r2SCAN+rVV10 on rev-vdW-DF2 geometries run on bare (0001)-oriented titanium surface, ordered monolayer of the amine C10H6F17N (R-NH2 → RNH2*, R = 1H,1H,2H,2H-perfluorodecyl), surface density 3.37 molecules per nm², 1 in each cell (remark: this kind of calculation missed its lab check; r2SCAN+rVV10's magnetism here may be an artefact; such changes were mostly too negative; without spin, though the layer may be magnetic) finished: work function difference (coated minus uncoated) = -1.45 eV
r2SCAN+rVV10 on rev-vdW-DF2 geometries run on clean (110) facet of RuAl, ordered monolayer of the amine C10H6F17N (R-NH2 → RNH2*, R = 1H,1H,2H,2H-perfluorodecyl), surface density 2.66 molecules per nm², 1 in each cell (remark: this kind of calculation missed its lab check; r2SCAN+rVV10's magnetism here may be an artefact; such changes were mostly too negative) finished: work function difference (coated minus uncoated) = -1.10 eV